DFT results

crystal; symmetry; case; theory; surface energy σ [J m⁻²]; expt.
monoclinic YRh3P2 (0 0 1); C2/m; -; DFT-r2SCAN; 1.75; -
Nb3Te; Pm-3n; (210) surface; DFT (LDA); 2.16; -
triclinic BiZrO4 (0 1 -1); P-1; -; DFT-r2SCAN; 0.70; -
Sc5Si4; P41212; (221) surface; DFT-r2SCAN; 1.46; -
α-elemental tantalum (1 1 1); -; -; DFT-r2SCAN; 2.97; Ta (Im-3m): mean surface energy = 2.5 J/m² (solid at melting point)
Ni2TiO4; P4122; (111) surface; DFT-r2SCAN; 1.32; -
cubic Ca3Ni4Ga4 (1 0 0); I-43m; non-spin-polarized; DFT-r2SCAN; 1.39; -
orthorhombic Hf2AgN (0 1 0); Cmcm; -; DFT-r2SCAN; 1.55; -
Mn4N3; I4/mmm; (001) surface; DFT-r2SCAN; 1.12; -
hexagonal Ca2Pt8P (10-11); P-6m2; -; DFT-r2SCAN; 1.33; -
orthorhombic Nb4SiTe4 (1 2 0); Pbam; -; r²SCAN+rVV10; 0.18; -
tetragonal Hf2Ge (1 1 1); I4/mcm; -; DFT-PBEsol; 2.24; -